Computed values

Au5Sb in C2/m was studied in DFT (r2SCAN), where its real permittivity ε′ at 633 nm equals -16 and its optical dielectric constant (imaginary part, 633 nm) equals 23. Sc₂FeGeC in #123 was studied in DFT (r2SCAN), where its reflectivity (450 nm) equals 45 %, its reflectivity (550 nm) equals 44 %, its reflectivity (633 nm) equals 45 % and its reflectivity (650 nm) equals 46 %. Within DFT (r2SCAN), BaZnIn3 in I4mm is found to have a bandwidth of hyperbolic dispersion of 0.00 eV and an average interband contribution to Im(ε) in the 800–2500 nm range of 22. CaZr₂Pd₃ intermetallic in #123 was studied in DFT (r2SCAN), where its real permittivity ε′ at 633 nm equals -4.2 and its optical dielectric constant (imaginary part, 633 nm) equals 13. Within DFT (r2SCAN), Sc₂PdSi₃ (scandium palladium silicide) in #8 is found to have a resistivity–mean free path product along the worst axis of 33.8 ×10⁻¹⁶ Ω m². Tl₂AgNpCl₈ (thallium silver neptunium chloride) in #10 was studied in r²SCAN+rVV10, where its magnitude of the Ag spin magnetic moment with spin-orbit coupling equals 0.28 μB and its magnitude of the Np spin magnetic moment with spin-orbit coupling equals 2.70 μB. Within r²SCAN+rVV10, La₂BC in #12 is found to have a single-crystal elastic constant C11 of 49.5 GPa, a single-crystal elastic constant C12 of 24.2 GPa, a single-crystal elastic constant C13 of 14.8 GPa, a single-crystal elastic constant C22 of 80.1 GPa, a single-crystal elastic constant C23 of 12.7 GPa and a single-crystal elastic constant C33 of 136 GPa. In₂CrF₅ (indium chromium fluoride) in #12 was studied in r²SCAN+U+rVV10, where its mean local plus induced spin moment per Cr atom equals 3 μB. NaMgGaF₆ (sodium magnesium gallium fluoride) in #163 was studied in r²SCAN shifted to the HSE06 gap, where its static refractive index n(0) equals 1.38, its electronic dielectric constant equals 1.89, its real part of the complex refractive index at 589 nm equals 1.38, its long-wavelength refractive-index anisotropy equals 0.015, its 589 nm birefringence equals 0.015 and its Abbe no. equals 110. HfCoP in P21/m was studied in DFT (r2SCAN), where its nearest-neighbour bond length d(Co–P) equals 2.28 Å and its nearest-neighbour bond length d(Hf–P) equals 2.54 Å. Ca₂MnO₄ (calcium manganese oxide) in #139 was studied in r²SCAN+U, where its spacing between the uppermost valence band and the next one of like spin equals 0.09 eV. C6H14MgN8O14 in P-1 was studied in r²SCAN+rVV10, where its computed band gap E_g equals 2.55 eV.